Q: What does PBEsol on HSE06 geometries give for the (Al_Si–S_O) defect complex in low quartz (SiO2) (charge 0, spin 1/2, about C1 symmetry, nucleus: Al with 3 O at 1.69 to 1.71 Å and 1 S at 2.33 Å, part of the defect, 2.33 Å from the atom with the most spin) (remark: the isotropic part lacks core polarization)?
A: The isotropic ²⁷Al hyperfine coupling a is -14.2 MHz and the axial ²⁷Al hyperfine coupling b (A∥ = a + 2b) is -0.22 MHz.

Task: estimate the DD-r2SCAN result for the (Al_Ga–V_O) defect complex in monoclinic Ga2O3 (on the Ga site with 6 O neighbours at a mean 2.00 Å and the O site with 3 Ga neighbours at a mean 1.87 Å, net spin 1 μB at charge +1 and 0 μB at charge 0, in a metastable form at charge +1) (remark: one charge is never the lowest (negative U); the pair isn't bound at some charges).
Answer: transition level above valence band (+1/0) 2.82 eV and transition level below conduction band (+1/0) 2.72 eV

Task: estimate the r2SCAN+rVV10 on rescaled rev-vdW-DF2 geometries result for upward diffusion of subsurface nitrogen at the Ni/Si-terminated (010) facet of NiSi (axes b < a < c, the most weakly bound atom of an adsorbed layer of 10.4 N atoms/nm² (6 per cell), with the others left on the surface, from its most stable site up to 2.15 Å deep to that on the surface) (remark: not checked against measurements; a host atom moved far off its site; metastable, as a structure with a displaced host atom lies lower; a lower route may have been missed; a lower minimum on the inner side makes the barrier from there higher; the saddle leads to a state with a displaced host atom).
Answer: overall barrier (without zero-point energy) 0.91 eV

Q: What does HSE06 on r2SCAN geometries give for an extra Ni atom in amorphous HfSiO4 (charge +2, Fermi level at mid-gap, mean over cells' lowest sites) (remark: not checked against measurements; a learned potential made the glass)?
A: The solution energy (against a free Ni atom) is -3.31 eV.

Task: estimate the DD-r2SCAN result for N_O in bixbyite Y2O3 (net spin 1 μB at charge 0 and 0 μB at charge -1) (remark: such values missed their lab check).
Answer: relaxation energy (charge 0, from the geometry of charge -1) 1.12 eV, Huang Rhys factor (charge 0, from the geometry of charge -1) 26, effective phonon energy (charge 0, along the 0/-1 configuration coordinate) 37 meV, relaxation energy (charge -1, from the geometry of charge 0) 1.13 eV, Huang Rhys factor (charge -1, from the geometry of charge 0) 26 and effective phonon energy (charge -1, along the 0/-1 configuration coordinate) 39 meV

Task: estimate the r2SCAN+rVV10 result for one HF molecule on free-standing graphene with a 16-atom hole (four rings, fused as in pyrene) whose 10 rim atoms are replaced by O (in its physisorption well).
Answer: distance of its centre of mass from the sheet's mid-plane 1.90 Å, lateral distance of its centre of mass from the defect's centre 2.65 Å, angle between the line from the molecule's F to its H and the normal that points away from the sheet 147 degrees, Bader charge of the molecule -0.02 e, shortest distance from the molecule's H to the sheet's O 1.86 Å and F-H bond length in the molecule 0.938 Å

Task: estimate the PBEsol ΔSCF on r2SCAN+rVV10 geometries result for a Si atom (in C8H21N2Si; bonded to H and 2 N, and to O of the surface) of reacted SiH2(NHtBu)2 (split into C8H21N2Si (on Cu and O) and OH (with O from the slab, with no bond to the surface)) on bare Cu2O(111) (coverage 0.81 per nm²) (remark: its lab check passed, but had no case like this; another termination may be more stable; the surface is metastable, as it has a lower form; includes a rearrangement of the slab; other products may be lower).
Answer: core-level Si 2p3/2 binding energy (from the vacuum level of the adsorbate-free surface, calibrated to one measured line) 106.80 eV

Q: What does RPBE ΔSCF on r2SCAN+rVV10 geometries give for a W atom (bonded to 6 F) of intact adsorbed WF6 on bare W(110) (coverage 0.88 per nm²) (remark: not checked against measurements; at best metastable, as a reacted form is lower; less sure for a transition metal in a compound)?
A: The core-level W 4f7/2 binding-energy shift (relative to W bonded to 6 F in gaseous WF6, after adding the adsorbate-free surface's work function) is -6.53 eV.

Task: estimate the rev-vdW-DF2 result for the surface reaction Al(N(CH3)2)(C5H5)* → Al(N(CH3)2)* + C5H5* on RuAl(110) (Al/Ru termination) (remark: this method puts whole depositions too far uphill; an adsorbate's ring lies on the surface, and has nearly left its metal).
Answer: reaction energy (each species adsorbed separately) -0.13 eV

Q: What does r2SCAN+rVV10 give for a substrate-free TiO2 film (tetragonal rutile, P42/mnm) with (001) orientation and 10 layers of cations (2×2 cell, with 4 × (O replaced by 2 F) on each face per 84 Å² cell) (remark: not checked against measurements; these methods wrongly put other TiO2 phases below rutile)?
A: The energy relative to the bulk rutile (P42/mnm) phase and free HF and H2O at 0 K is -7.1 meV per cation.

Task: estimate the LDA result for perovskite BaZrO3 with 1 In for Zr and 1 Nb for Zr in 8 formula units (lowest arrangement found, stress-free, space group P-1, pseudocubic axes a ≤ b ≤ c, single domain at 0 K and fixed strain) (remark: the same calculation in r2SCAN+rVV10 missed its lab check; its symmetry isn't settled).
Answer: mean static permittivity 55.1, static permittivity along a 60.3, static permittivity along b 45.6 and static permittivity along c 59.3

Task: estimate the DD-PBE0 result for an O vacancy in amorphous In-Zn oxide (In:Zn = 1:3) (153-atom sample no. 2, Fermi level at the conduction band minimum, against ½O2) (remark: a learned potential made the glass; not checked against measurements; corrected for the glass's own relaxation).
Answer: formation energy at the most stable site (charge +2) 2.20 eV

Q: What does LAK on r2SCAN geometries give for an O atom (bonded to 1 In and 2 Ga; 3.33 Å from the defect) at an O vacancy (charge 0; the missing O was bonded to 2 In and 1 Ga; nearest metals Ga at 1.6 Å, In at 2.0 Å, In at 2.3 Å, In at 3.6 Å and In at 3.7 Å) in amorphous In-Ga-O with In:Ga = 1:1 (remark: such values missed their lab check; a learned potential made the glass)?
A: The quadrupole coupling C_Q of ¹⁷O is 5.56 MHz.

Q: What does HSE06 on r2SCAN geometries give for interstitial Ir in densified vitreous SiO2 (charge 0, mean over cells) (remark: not checked against measurements; the glass is a bond-switching model)?
A: The barrier to migrate 10 Å from its lowest site is 2.00 eV.

Q: What does r2SCAN ΔSCF on r2SCAN+rVV10 geometries give for a C atom (bonded to O and 2 C, and to O of the surface) of intact adsorbed hexafluoroacetylacetone (enol) on hydroxylated m-HfO2(-111) with 2.3 terminal OH, 2.3 bridging OH and 2.3 H2O per nm² (coverage 0.76 per nm²) (remark: its lab check passed, but had no case like this; at best metastable, as a reacted form is lower; a bond of the surface opens)?
A: The core-level C 1s binding energy (from the vacuum level of the adsorbate-free surface, calibrated to one measured line) is 293.42 eV.

Q: What does ωB97M-V without VV10//ωB97X-D3(BJ) give for gaseous Ti(NHtBu)(OMe)3 (name: (tert-butylamido)trimethoxotitanium)?
A: The dipole moment is 0.54 D.

Q: What does HSE06 ΔSCF on r2SCAN geometries give for an O atom (neighbours Ga at 1.91 Å (which has 4 O), Zn at 1.98 Å (4 O), In at 2.12 Å (6 O), In at 2.24 Å (5 O)) in a-InGaZnO (In:Ga:Zn = 1:4:1) (defect-free, quenched sample 7) (remark: not checked against measurements; a learned potential made the glass)?
A: The core-level O 1s binding-energy shift (relative to its element's mean in the defect-free film) is 0.42 eV.

Task: estimate the r2SCAN+rVV10 result for the etch step HF(g) → F (on 1 Zn) + H (on 1 S), with the surface's Zn-S parted (HF splitting its H-F bond, starting over Zn and S) on bare zinc-blende ZnS(110) (1.22 nm² cell).
Answer: Bader charge of the reacting Zn atom at the transition state 1.07 e, Bader charge of the reacting S atom at the transition state -0.79 e, Bader charge of the reacting F atom at the transition state -0.72 e and Bader charge of the reacting H atom at the transition state 0.38 e

Task: estimate the r2SCAN-D4/SMD//B3LYP-D4 result for the aqueous cleavage of the Si-O bond of Si-OH at a corner of the cage Si4O6, whose other corners bear H (a cluster model of SiO2) by water (3 further explicit waters, in pure water, associative path) (remark: this method missed its lab check).
Answer: Gibbs energy barrier at 25 °C (largest rise from the reactants or any minimum reached first) 36.3 kJ/mol and log10 of the Eyring rate per bond in s⁻¹ (25 °C, in pure water) 6.4

Task: estimate the rev-vdW-DF2 result for CH3 adsorbed on Al/Rh-terminated RhAl(110) precovered with 15.8 Al per nm² (1.01 nm² cell) (remark: the surface itself rearranges).
Answer: net Bader charge on the adsorbate -0.71 e, work function change on adsorption 0.14 eV and highest harmonic wavenumber of the adsorbate 3010 cm-1

Task: estimate the binary-encounter-Bethe (BEB) theory on G0W0 levels//ωB97X-D3(BJ) result for gaseous Te(NH2) (name: amidotellurium) (remark: not checked against measurements).
Answer: electron energy at the peak of the ionization cross section 56 eV

Q: What does rev-vdW-DF2//r2SCAN+rVV10 give for the reaction NH2* → NH* + H* (decomposition of an adsorbed fragment; the group's H moves to a surface Ge atom that is two bonds from its site, and its N atom bonds to a surface Ge atom that is bonded to its site) at neighbouring atoms of two dimers in one row (Ge-NH2 and Ge-H) on otherwise clean Ge(001)-2×1 (2.56 nm² cell) (remark: r2SCAN+rVV10 missed its lab check on barriers; a spin crossing wasn't calculated; a state with two lone dangling bonds may have a lower, spin-polarized form; its electronic state is in doubt; may be too high, as neighbouring dimers tilt alike at a saddle)?
A: The reverse barrier is 0.66 eV.

Q: What does r2SCAN give for an O atom (bonded to 2 In, 1 Ga and 1 Zn; 2.99 Å from the defect) at an O vacancy (charge 0; the missing O was bonded to 3 In and 1 Zn; nearest metals In at 2.0 Å, Zn at 2.4 Å, In at 2.5 Å, In at 2.5 Å and In at 3.0 Å) in amorphous In-Ga-Zn oxide (In:Ga:Zn = 1:3:6) (remark: not checked against measurements; a learned potential made the glass; it may ionize in a larger cell; with the core hole its sign may differ)?
A: The initial-state O 1s binding-energy shift (relative to its element's mean in the defect-free film) is 0.12 eV and the initial-state O 1s binding-energy shift (relative to the same atom without the defect) is 0.16 eV.

Q: What does PBE0-D3(BJ) on r2SCAN+rVV10 geometries give for the reaction Si-CH3 + HBr → Si-Br + CH4 of one molecule with one Si-CH3 bond in low-k organosilicate glass (SiCOH) with a 1:1 CH3:Si ratio (Si22C22O33H66 supercell) (lowest found in a search over such bonds) (remark: barely checked against measurements; the glass is a bond-switching model; probably about 0.2 eV too low, to judge by coupled cluster on molecules)?
A: The transition-state energy (relative to the free gas and the empty glass) is 1.04 eV.

Task: estimate the TASK result for an O-vacancy defect near the Hf0.5Zr0.5O2(100) (orthorhombic)/Al2O3 (amorphous) interface (1.9 Å into the amorphous Al2O3 from interface 2, at a site bonded to 3 Al) (remark: one site in one model; not converged with the cell's size; a lower structure may be missing; the same calculation in HSE06 missed its lab check).
Answer: effective correlation energy U (charge +1) -1.31 eV

Q: What does r2SCAN ΔSCF give for an In atom (with a share of the trapped electrons; neighbours O at 2.09, 2.25 and 2.32 Å; H at 2.21 Å; nearest metal In at 2.88 Å; 1.92 Å from the defect) at an O vacancy with one H 2.5 Å away (charge -1; as H on metal; the missing O was bonded to 3 In; the metals nearest to the vacant site are In at 1.9 Å, In at 2.2 Å, In at 2.4 Å, In at 2.5 Å and Ga at 3.6 Å) in amorphous In-Ga-Zn oxide (In:Ga:Zn = 5:1:6) (remark: not checked against measurements; a learned potential made the glass; it may ionize in a larger cell; metals trap two of the electrons, and in HSE06 such forms are almost never as stable as charge +1; includes a lasting rearrangement of the glass; without the cell's charged background, about 0.2 eV higher per unit of positive charge)?
A: The core-level In 3d binding-energy shift (relative to its element's mean in the defect-free film) is -0.13 eV.

Task: estimate the r2SCAN result for N on C's site next to interstitial N in 4H-SiC [P63mc] (on the hexagonal site of C, net spin 1 μB at charge +1 and 0 μB at charge 0, in a metastable form at charge +1) (remark: one charge would lose its carrier to a band; such values missed their lab check).
Answer: effective phonon energy (charge +1, along the +1/0 configuration coordinate) 59 meV, relaxation energy (charge 0, from the geometry of charge +1) 0.47 eV, Huang Rhys factor (charge 0, from the geometry of charge +1) 6.5, effective phonon energy (charge 0, along the +1/0 configuration coordinate) 66 meV and emission width at 0 K (electron capture at charge +1) 0.45 eV

Q: What does LAK on r2SCAN geometries give for an In atom (bonded to 5 O; to 6 O without the defect; 3.77 Å from the defect) at interstitial H (charge -1; as a hydroxyl; nearest metals Zn at 2.2 Å, Zn at 2.4 Å, Zn at 2.5 Å, In at 2.7 Å and In at 2.7 Å) in amorphous In-Zn-O with In:Zn = 1:2 (remark: such values missed their lab check, which had only other elements; a learned potential made the glass; metals trap two of the electrons, and in HSE06 such forms are almost never as stable as charge +1; includes a lasting rearrangement of the glass)?
A: The quadrupole coupling C_Q of ¹¹⁵In is 196 MHz.

Task: estimate the optB88-vdW//rev-vdW-DF2 result for surface Al–N(CH3)2 bond scission, Al(N(CH3)2)3I* → Al(N(CH3)2)2I* + N(CH3)2*, on the Al-terminated (110) surface of D023 ZrAl3 (remark: this method puts whole depositions too far uphill).
Answer: reaction energy (each species adsorbed separately) -1.18 eV

Q: What does HSE06 give for Mg_B in h-BN (at the measured lattice, charge +1, spin 1, about C3v symmetry, nucleus: B with 3 N at 1.44 Å, 3.75 Å from the atom with the most spin, mean of 6 alike) (remark: in a test radical the isotropic part was over 25% off the all-electron value)?
A: The isotropic ¹¹B hyperfine coupling a is 1.42 MHz and the axial ¹¹B hyperfine coupling b (A∥ = a + 2b) is 0.48 MHz.

Task: estimate the rev-vdW-DF2 result for the band of the symmetric C-H stretch of CH2 bonded to C and Zn (one mode per cell) at the reacting site after the step ZnEt2 → ZnEt* + Et* on bare Ir(111) (1.0 nm² cell) (remark: not checked against measurements; the product may have lower forms).
Answer: infrared intensity (per cell, field normal to the surface) 2.6 km/mol

Task: estimate the HSE06 ΔSCF on r2SCAN geometries result for an O atom (of a hydroxyl; neighbours Zn at 2.02 Å (which has 4 O), In at 2.21 Å (6 O), In at 2.42 Å (5 O); H at 0.986 Å; 0.99 Å from the defect) at interstitial H (charge -1; as a hydroxyl; nearest metals Zn at 2.5 Å, Zn at 2.5 Å, Zn at 2.6 Å, Zn at 2.7 Å and In at 2.9 Å) in amorphous In-Zn-O with In:Zn = 1:5 (remark: a learned potential made the glass; it may ionize in a larger cell; metals trap two of the electrons, and in HSE06 such forms are almost never as stable as charge +1; includes a lasting rearrangement of the glass; without the cell's charged background, about 0.2 eV higher per unit of positive charge).
Answer: core-level O 1s binding-energy shift (relative to its element's mean in the defect-free film) 1.34 eV